Computed values

Crystal  System  Method  Remark  Isotropic ⁶⁷Zn hyperfine coupling constant [MHz]  Smallest-magnitude ⁶⁷Zn A-tensor principal component [MHz]  Principal ⁶⁷Zn HFCC (middle in magnitude) [MHz]  Zinc-67 principal hyperfine parameter A of largest magnitude [MHz]
amorphous phase of InGaZnO4 (3 K/ps quench)  Zn atom (neighbours O at 1.94, 2.04 and 2.06 Å; nearest metal Ga at 2.88 Å; 1.97 Å from the defect) at an O vacancy (charge +1; the missing O was bonded to 1 In, 1 Ga and 2 Zn; nearest metals Ga at 1.9 Å, Zn at 2.0 Å, Zn at 2.3 Å, In at 2.5 Å and Zn at 3.0 Å)  LAK on r2SCAN geometries  not checked against measurements; a learned potential made the glass; the isotropic part lacks core polarization; this form is never the stable one in HSE06  128  120  122  142
amorphous InZnO_x (In/Zn = 1/3)  Zn atom (neighbours O at 2.00, 2.00, 2.02 and 2.06 Å; H at 1.84 Å; nearest metal Zn at 2.85 Å; 1.84 Å from the defect) at interstitial H (charge 0; as H on metal; nearest metals Zn at 1.7 Å, Zn at 1.8 Å, Zn at 2.8 Å, Zn at 2.9 Å and In at 2.9 Å)  LAK on r2SCAN geometries  a learned potential made the glass; the structure isn't a minimum in HSE06; the isotropic part lacks core polarization; this form is never the stable one in HSE06  -22.1  -9.6  -25.4  -31.3
amorphous GaZnO_x (Ga/Zn = 1/1)  Zn atom (neighbours O at 1.91, 1.96, 2.06 and 2.07 Å; nearest metal Zn at 2.64 Å; 4.39 Å from the defect) at an O vacancy holding one H (charge 0; as H on metal; the missing O was bonded to 2 Ga and 2 Zn; nearest metals Ga at 1.6 Å, Ga at 1.7 Å, Zn at 2.1 Å, Zn at 2.4 Å and Zn at 2.9 Å)  DFT-r2SCAN  not checked against measurements; a learned potential made the glass; the isotropic part lacks core polarization; this form is never the stable one in HSE06  31.0  30.1  30.3  32.7
amorphous GaZnO_x (Ga/Zn = 1/5)  Zn atom (neighbours O at 1.91, 2.01, 2.03 and 2.06 Å; nearest metal Zn at 2.74 Å; 5.19 Å from the defect) at an O vacancy (charge +1; the missing O was bonded to 4 Zn; nearest metals Zn at 1.6 Å, Zn at 2.1 Å, Zn at 2.7 Å, Zn at 2.7 Å and Ga at 3.2 Å)  HSE06 on r2SCAN geometries  not checked against measurements; a learned potential made the glass; the isotropic part lacks core polarization; this form is never the stable one in HSE06  9.1  8.5  8.9  9.8